Calculated properties

## TlCuZrSe3 (space group Cmcm)
r2SCAN+rVV10+SOC results
remark: doubtful: it includes the strain energy of another functional's geometry
formation energy: -1.00 eV/atom

## ordered PdNiSn0.25Ge0.75 (space group No. 42)
DFT (r2SCAN) results
density: 9.767 g/cm³
mean distance to the nearest neighbour: 2.420 Å
lattice constant a: 7.310 Å
lattice constant b: 7.330 Å
lattice constant c: 12.66 Å
mean distance from Sn to its 9 nearest neighbours: 2.590 Å